First-principles data

reaction Ru(PhEt)(chd)* + O* → Ru(chd)* + cyclo[C(CH2CH3)CH(O)CHCHCHCH]* on Ru(10-15), PhEt: ethylbenzene, chd: 1,3-cyclohexadiene
functional: rev-vdW-DF2
remark: the saddle is only one stage's, and another may be higher; the barrier may be far too high, as the path may not begin at the reactant's lowest pose; the path may not begin at the reactant's pose; DFT didn't follow the whole path
stretched Ru-C bond length in the TS geometry (bond breaking): 2.21 Å
C-O bond length in the transition state (forming bond): 1.78 Å
modulus of the imaginary harmonic frequency of the transition structure on a rigid slab: 446 1/cm
q_ads(TS), net Bader charge: -1.09 e
ZPE difference between transition state and initial state: 0.02 eV